crystal & space group & system & method & remark & result & measured \\
\hline
ZnCd2O3 & C2/m, monoclinic & - & r2SCAN & - & density ρ 6.995 g/cm3; nearest-neighbor distance averaged over all atoms 2.103 Å; lattice constant a 6.897 Å; lattice parameter b 5.845 Å; cell length c 8.050 Å; ∠(a, c) of the conventional cell 98.28 degrees & - \\
alpha-Al2O3 & R-3c & - & PBEsol & - & density ρ 3.945 g/cm3; nearest-neighbor distance averaged over all atoms 1.863 Å; lattice constant a 4.778 Å; cell length c 13.02 Å; average of the 6 shortest interatomic distances from the Al site 1.919 Å & density = 3.95 g/cm³ (hexagonal), a = 4.759 Å (α (corundum)) \\
Ti4GeCSn2 & Pm & - & PBEsol & - & density ρ 5.844 g/cm3; nearest-neighbor distance averaged over all atoms 2.402 Å; lattice constant a 7.215 Å; lattice parameter b 3.088 Å; cell length c 7.423 Å; ∠(a, c) of the conventional cell 118.1 degrees & - \\
SnAl2SrO6 & R32, rhombohedral & - & PBE & - & density ρ 5.493 g/cm3; nearest-neighbor distance averaged over all atoms 1.983 Å; lattice constant a 5.317 Å; cell length c 13.20 Å; average of the 6 shortest interatomic distances from the Al site 1.944 Å & - \\
Zr2PbBaO6 & Amm2, orthorhombic & - & LDA & - & density ρ 7.240 g/cm3; nearest-neighbor distance averaged over all atoms 2.151 Å; lattice constant a 8.265 Å; lattice parameter b 5.846 Å; cell length c 5.914 Å; average of the 11 shortest interatomic distances from the Pb site 2.913 Å & - \\
TiNbN2Br2 & P-6m2, hexagonal & - & PBEsol & - & density ρ 5.143 g/cm3; nearest-neighbor distance averaged over all atoms 2.156 Å; lattice constant a 3.346 Å; cell length c 10.95 Å; average of the 6 shortest interatomic distances from the Ti site 2.565 Å & - \\
Pt2FeMn & Pmmm, orthorhombic & - & PBE & not the ground state & density ρ 14.34 g/cm3; nearest-neighbor distance averaged over all atoms 2.701 Å; lattice constant a 2.803 Å; lattice parameter b 3.678 Å; cell length c 5.625 Å; average of the 12 shortest interatomic distances from the Pt site 2.740 Å & - \\
ScZn3Ag4 & Im-3m & - & PBE & - & density ρ 8.061 g/cm3; nearest-neighbor distance averaged over all atoms 2.823 Å; lattice constant a 6.519 Å; average of the 8 shortest interatomic distances from the Zn site 2.823 Å & - \\
AgCr2Te4 & Fd-3m, cubic & +1% (001) biaxial strain & PBEsol & - & density ρ 6.645 g/cm3; nearest-neighbor distance averaged over all atoms 2.688 Å; shortest Te–neighbor distance in the first coordination shell 2.687 Å; distance from Te to its farthest first-shell neighbor 2.696 Å; strain perpendicular to the (001) plane -1.315 % & - \\
ZnCdSi & Fmmm & - & PBEsol & - & density ρ 6.473 g/cm3; nearest-neighbor distance averaged over all atoms 2.630 Å; lattice constant a 5.264 Å; lattice parameter b 8.313 Å; cell length c 9.654 Å; average of the 10 shortest interatomic distances from the Zn site 2.748 Å & - \\
ordered SnPb3Se2.5Te1.5 & Pm, monoclinic & - & rVV10 & - & density ρ 7.307 g/cm3; nearest-neighbor distance averaged over all atoms 3.080 Å; lattice constant a 9.003 Å; lattice parameter b 4.481 Å; cell length c 12.72 Å; ∠(a, c) of the conventional cell 90.17 degrees & - \\
ZnMnO2 & P3m1, trigonal & ↑↓↑↓ spin stacking of (10-10) planes & PBEsol & - & density ρ 5.211 g/cm3; nearest-neighbor distance averaged over all atoms 1.974 Å & - \\